Simulation summary

| Crystal | Space group | Functional | Smallest principal value of the phonon-limited resistivity tensor at room temperature [micro-ohm cm] | Resistivity anisotropy ρ_max/ρ_min | Phonon contribution to the electrical resistivity at 77 K (Ziman formula) [micro-ohm cm] | Phonon-limited temperature coefficient of resistivity α (300 K) [% per K] | Drude relaxation time at room temperature [fs] | Drude plasma frequency ωp from PBEsol [eV] |
|---|---|---|---|---|---|---|---|---|
| ScCoGeH | P4/nmm | GGA-PBEsol | 25.12 | 1.41 | 3.33 | 0.41 | 12.8 | 3.71 |